1. FeSi3 on amorphous Al2O3: r2SCAN with HSE06 band edges (remark: a learned potential made the glass; doubtful) E_F − E_v at the interface 3.96 eV
2. Cmcm ZrTe5(010) on Amm2 La4O4Se3(100): r2SCAN+rVV10 with HSE06 band edges (remark: this method failed a lab check: a barrier's change between two metals on one substrate) E_c − E_F at the interface 1.66 eV, E_F − E_v at the interface 0.565 eV